DFT results

Task: estimate the r2SCAN+rVV10 result for the (100) facet of Ca4PdIn in C2/c, no. 15 (8.5 Å film) (remark: doubtful: it includes the strain energy of another functional's geometry).
Answer: γ_surf 0.7 J/m2

Q: What does hybrid DFT (HSE06) give for Ga substituting for Ti in C15 TiCo2 in Fd-3m (1 in 8)?
A: The substitution energy E_sub is 0.2 eV.

Q: What does HSE06+D3(BJ) give for a two-dimensional structure of 1T-Ta2CS2 in P-3m1, no. 164 (1 layer) (remark: doubtful: it includes the strain energy of another functional's geometry)?
A: The formation energy from the elements is -1.0 eV/atom.

Task: estimate the r2SCAN+SOC result for a substitutional Sr impurity at the La site in LaIn2Sn in P4/mmm, no. 123 (1 in 8).
Answer: substitution energy E_sub 0.9 eV

Task: estimate the hybrid DFT (HSE06) result for a neutral O interstitial in SrNiCuSi in P-6m2 (32-atom cell).
Answer: density of states within about 0.4 eV of the Fermi energy 0.337 states/eV per atom

Q: What does hybrid DFT (HSE06) give for a substitutional In impurity at the Ge site in GeSi12C in R3m, no. 160 (1 in 4) (remark: doubtful: it includes the strain energy of another functional's geometry)?
A: The substitution energy E_sub is 1.7 eV.

Task: estimate the DFT (r2SCAN) result for the (10-10) facet of Sr2Au3Al6 in P-62m, no. 189 (6.9 Å film).
Answer: work function φ 3.4 eV

Q: What does r2SCAN+SOC give for Br substituting for S in Zr3N2S in P63/mmc (1 in 6)?
A: The substitution energy E_sub is 2.3 eV.